Calculated properties

tetragonal Cu₃AsS₄, platinum on the arsenic site, 1 of 4 replaced
functional: HSE12
density of states within about 0.4 eV of the Fermi energy: 0.087 states/eV per atom